Calculated properties

| Compound | Symmetry | System | Functional | Remark | Result | experiment |
|---|---|---|---|---|---|---|
| 2H-SiC | P63mc | -1.2% uniaxial strain along [1-100] | hybrid DFT (HSE06) | - | calculated band gap 3.13 eV | unstrained SiC (2H, P63mc): band gap 3.33 eV (indirect) |
| S1 Sn6 Te5 | P3̄m1 | (101̄0) biaxial strain, ε = -4.5% | N12 | - | mean in-plane stress, positive in tension -3.026 GPa | - |
| Cu1 Pt1 Y2 | Amm2 | - | DFT (r2SCAN) | - | lattice constant a 4.402 Å; lattice constant b 3.827 Å; lattice constant c 10.39 Å; density 8.282 g/cm³; mean distance to the nearest neighbour 2.830 Å | - |
| C2 Na1 Pd1 Rb1 | P3m1 | - | DFT-PBEsol | - | elastic constant C33 289.5 GPa; elastic constant C44 4.60 GPa; Poisson's ratio (Hill average) 0.357; longitudinal speed of sound in a polycrystal 3.990 km/s; transverse speed of sound in a polycrystal 1.880 km/s; elastic Debye temperature 222.4 K | - |
| Cu2ZnGeSeS2Te | Cm | - | DFT (r2SCAN) | - | mean distance from S to its 4 nearest neighbours 2.319 Å; mean distance from Se to its 4 nearest neighbours 2.427 Å | - |
| Ca1 Cl1 O6 Rh1 | P312 | - | DFT (r2SCAN) | doubtful: two programs disagree under PBEsol | mean electronic relative permittivity 6.838; long-wavelength refractive index (mean over directions) 2.615 | - |
| Ni5 Pt1 | P6̄m2 | (0001) plane strained biaxially by +1.5%, remaining dimensions unchanged | HSEsol | doubtful | energy relative to the unstrained cell 6.186 meV/atom; mean in-plane stress, positive in tension 6.024 GPa | - |
| As2 Br1 I1 Zn4 | I4̄ | (100) biaxial strain, ε = +1.6% | DFT-PBEsol | doubtful | mean electronic relative permittivity 7.891; long-wavelength refractive index (mean over directions) 2.809 | - |
| ilmenite-type zinc metagermanate | - | (0001) biaxial strain, ε = +2.4% | rigid-ion Morse (force field) | - | energy relative to the unstrained cell 16.32 meV/atom; mean in-plane stress, positive in tension 10.80 GPa | - |
| RuO4 | C2/c | - | rev-vdW-DF2 | - | volume 15.3 Å³/atom | - |
| Al5 Ga1 P6 | P4̄m2 | - | hybrid DFT (HSE06) | - | calculated band gap 2.28 eV | - |
| Ac1 Lu1 Na2 S4 | P2/m | - | DFT (r2SCAN) | - | formation energy -2.08 eV/atom | - |
| Cd1 N4 Sc2 Si1 | I4̄2m | at 10 GPa | hybrid DFT (HSE06) | - | calculated band gap 3.22 eV | - |
| HfPt3S8 | P-3m1 | - | rev-vdW-DF2 | - | volume 19.5 Å³/atom | - |
| Cd1 Pb4 Te5 | R3̄m | - | PET-OMAD-S (machine-learned potential) | - | formation energy -0.35 eV/atom | - |
| Mo3S4Se2 | Cm | - | hybrid DFT (HSE06) | - | calculated band gap 0.00 eV | - |